Calculated properties

* Cd2Zn2SeTe3 [Pmm2, no. 25]: PET-OMat-S (machine-learned potential) polycrystalline shear modulus in the Voigt-Reuss-Hill approximation 17.90 GPa, VRH Young's modulus 46.79 GPa, Poisson's ratio (Voigt–Reuss–Hill average) 0.307, aggregate compressional wave velocity VP 3.438 km s⁻¹, polycrystalline transverse sound velocity 1.814 km s⁻¹, Debye temperature ΘD from the average sound velocity 191.8 K
* L12 Ag3In, +1% uniaxial strain along [111]: HSE06 hybrid DFT (remark: doubtful: the k-mesh, or the interpolation on it, may be too coarse) frequency of the lowest Γ-point optical mode (negative values denote imaginary frequencies) 89.20 1/cm
* Ni3S [Cmcm, no. 63], +4.5% biaxial strain in the (001) plane, other dimensions held: GGA-PBEsol calculated bandgap energy 0.00 eV
* Sc2Sb [P4/nmm, no. 129]: optB86b-vdW mean density of states in a window of roughly ±0.2 eV centred on EF 0.903 states/eV per atom
* Rb2K3AgO2Te [Pmm2, no. 25]: AK13 (remark: doubtful) hole effective mass (harmonic mean over directions) 2.969 m0
* TiPtZn [Cmcm, no. 63]: GGA-PBEsol bulk modulus 175 GPa
* Cs2TeI4Cl2 [I4/mmm, no. 139]: PET-MAD-S 1.6 (machine-learned potential) mean atomic volume 42.1 Å^3/atom
* BeZnS2 [P-4m2, no. 115]: DFT-LDA mean atomic volume 16.1 Å^3/atom
* NaAuBaTeSe [P2, no. 3]: r2SCAN+rVV10 (remark: doubtful: it includes the strain energy of another functional's geometry) mixing energy relative to NaAuBaSe2 and NaAuBaTe2 in the P2/c structure 7.272 meV per atom
* Na4AuCl3 [Pm-3m, no. 221]: PET-MAD-S 1.6 (machine-learned potential) polycrystalline shear modulus in the Voigt-Reuss-Hill approximation 12.40 GPa, VRH Young's modulus 32.07 GPa, elastic constant C11 55.09 GPa, elastic constant C12 11.16 GPa, elastic constant C44 8.29 GPa, Poisson's ratio (Voigt–Reuss–Hill average) 0.293
* ordered Ga0.625Al0.375P [R3m, no. 160]: GGA-PBEsol bulk modulus 86 GPa
* CaTlO6I [P312, no. 149], on the lattice of BaTlO6I: r2SCAN+D3(BJ)-ATM (remark: without LO-TO splitting) maximum zone-center phonon frequency (no LO-TO splitting) 636 1/cm
* SrPbMgO2ICl [Cm, no. 8], on the lattice of SrPbCdO2ICl: MACE-MPA-0 (machine-learned potential) (remark: without LO-TO splitting) maximum zone-center phonon frequency (no LO-TO splitting) 543 1/cm
* RbIn4I5 [I4/m, no. 87], +2.25% biaxial strain in the (001) plane: r2SCAN meta-GGA calculated bandgap energy 2.15 eV
* CaMgSe2 [R-3m]: PET-MAD-S 1.6 (machine-learned potential) polycrystalline shear modulus in the Voigt-Reuss-Hill approximation 37.53 GPa, VRH Young's modulus 92.57 GPa, elastic constant C11 104.9 GPa, elastic constant C12 33.74 GPa, elastic constant C13 34.17 GPa, elastic constant C33 106.5 GPa
* Mg3Au2In [P4/mmm, no. 123]: GGA-PBEsol E_form -0.45 eV/atom
* Sr2GeO4 [I4/mmm, no. 139]: GGA-PBEsol (remark: without LO-TO splitting) maximum zone-center phonon frequency (no LO-TO splitting) 605 1/cm
* LiInS2 [R-3m, no. 166]: HSE06 hybrid DFT calculated bandgap energy 2.64 eV; vs experimental value: LiInS2 (Pna21): band gap 3.57 eV (298 K)
* Ga2PbBr6 [R3, no. 146]: DFT-LDA E_form -1.10 eV/atom
* Mg3Zn3S2Te3Se [Cm, no. 8], -1% uniaxial strain along [010]: GAM calculated bandgap energy 1.37 eV
* Sn2STeSe2 [Cm, no. 8]: rVV10 (remark: without LO-TO splitting) maximum zone-center phonon frequency (no LO-TO splitting) 315 1/cm
* InTaO4 [F-43m, no. 216]: GGA-PBEsol static k value 3.8
* YTlPbI6 [P312]: GGA-PBEsol Debye temperature ΘD from the average sound velocity 86.07 K
* Zr4PdAg [P4/mmm, no. 123]: r2SCAN+D3(BJ) E_form -0.31 eV/atom
* Zr2RuVN4 [P3m1, no. 156]: MS-B86bl mean atomic volume 10.8 Å^3/atom
* ZrHfPt [P4/nmm, no. 129]: HSE06 hybrid DFT elastic constant C33 170.1 GPa, elastic constant C44 82.25 GPa, Poisson's ratio (Voigt–Reuss–Hill average) 0.316, aggregate compressional wave velocity VP 4.264 km s⁻¹, polycrystalline transverse sound velocity 2.213 km s⁻¹, Debye temperature ΘD from the average sound velocity 273.4 K
* ZnHfS3 [R-3c]: GGA-PBEsol polycrystalline transverse sound velocity 2.579 km s⁻¹, Debye temperature ΘD from the average sound velocity 315.0 K
* HfPd2Ag [I4/mmm, no. 139]: GGA-PBEsol mean atomic volume 16.1 Å^3/atom
* AuRhS2 [R-3m]: GGA-PBEsol hole effective mass (harmonic mean over directions) 0.834 m0, polycrystalline shear modulus in the Voigt-Reuss-Hill approximation 34.87 GPa, VRH Young's modulus 95.48 GPa, elastic constant C11 149.7 GPa, elastic constant C12 71.10 GPa
* KSnFI2 [P2_1/m, no. 11], -1.5% biaxial strain in the (001) plane: SevenNet-l3i5+D3(BJ) (machine-learned potential) (remark: doubtful: it relaxed to a cell whose proportions differ from the given one's by over 8%) mean atomic volume 31.6 Å^3/atom
* TiRh5 [Cmmm, no. 65]: PBEsol+DMFT maximum long-time d-shell magnetic moment in the paramagnetic phase 0.118 μ_B, largest instantaneous d-electron local moment 1.545 μ_B, mass enhancement m*/m 1.190
* Sr2Bi2O7 [Imma, no. 74]: r2SCAN meta-GGA E_form -1.88 eV/atom